crystal	space group	system	theory	remark	result
Cd2GeSiP4	I-4	Si vacancy	r2SCAN with HSE06 band edges	-	zero phonon line (hole capture at charge -1) 1.57 eV; relaxation energy (hole capture at charge -1) 0.34 eV; mean phonon energy (hole capture at charge -1) 16 meV; classical barrier to nonradiative capture (hole capture at charge -1) 1.10 eV; emission peak if radiative (hole capture at charge -1) 1.23 eV; emission width at 300 K (hole capture at charge -1) 0.32 eV
anti-Ruddlesden-Popper Sr₄P₂O	I4/mmm, no. 139	-	r2SCAN+rVV10	-	nearest neighbours (Sr–O) 2.39 Å; nearest neighbours (Sr–P) 3.03 Å
Ca₂Fe₉O₁₃	C2/m, no. 12	-	r2SCAN	-	energy of formation -1.81 eV per atom
Heusler ScPd₂Ga	-	neutral Pd vacancy, at the Pd-rich extreme	r2SCAN	-	unrelaxed formation energy 1.44 eV; change of net moment 0.0 μB
BiAl2Se4	P4/nnc	F on Se's site	r2SCAN+rVV10 with HSE06 band edges	further charges may be stable	zero phonon line (hole capture at charge -1) 1.92 eV; relaxation energy (hole capture at charge -1) 1.09 eV; mean phonon energy (hole capture at charge -1) 16 meV; lower bound on the Huang Rhys factor (hole capture at charge -1) 67.5; classical barrier to nonradiative capture (hole capture at charge -1) 0.16 eV; emission peak if radiative (hole capture at charge -1) 0.83 eV
sodium metaphosphate	P-1, no. 2	O interstitial	r2SCAN with HSE06 band edges	-	zero phonon line (electron capture at charge -1) 3.90 eV; relaxation energy (electron capture at charge -1) 3.06 eV
Sr2MnSi2O7	P-421m	(100) surface, ending in O over Sr	r2SCAN+U	-	surface energy 1.26 J/m²
Bi₄Te₁.₅Se₁.₅	R-3m, no. 166	configurationally random alloy	r2SCAN+rVV10	HSE06's gap comes out narrower than the semilocal one, so one of them is wrong	energy of formation -0.25 eV per atom
chalcopyrite copper indium sulfide	I-42d, no. 122	substitutional F impurity at the S site, optimal growth conditions for forming the defect	r2SCAN with HSE06 band edges	further charges may be stable	formation energy with Fermi level in mid gap 0.87 eV
GdNiIn2	Cmcm	(100) surface, ending in GdNiIn2 over GdNiIn2	r2SCAN	-	tensile surface stress averaged over directions 1.7 N/m
LiNO2·H2O	P21/c	-	r2SCAN+rVV10	-	exfoliation energy 38.6 meV/Å²; exfoliation energy 54 meV/atom; layer ionisation energy 5.80 eV; layer electron affinity 2.57 eV
In2W3O12	Pbcn	(010) surface, ending in 4 O over W and 2 W	r2SCAN	-	surface energy 0.67 J/m²
Eu₅Pb₃ (100) surface	I4/mcm, no. 140	top layer Eu, then Pb	r2SCAN	-	outer atoms move out from slab middle (Eu) -0.10 Å
ZnMoTeO6	P21212	self-trapped electron	r2SCAN+rVV10	-	trapping energy 0.55 eV; level below conduction band 1.52 eV; distortion energy 0.97 eV; hopping barrier 0.28 eV
rock-salt thulium arsenide	-	-	r2SCAN	-	nearest neighbours (Tm–As) 2.86 Å
K-phase YSiO₂N	C2/c, no. 15	substitutional Mg impurity at the Y site, 4e (0, 0.01, 0.25)	DD-RSH-CAM	further charges may be stable; By its imaginary polar vibration the perfect crystal would distort at 0 K, and these numbers are for the undistorted form	transition level above valence band (0/-1) 2.19 eV; transition level below conduction band (0/-1) 4.92 eV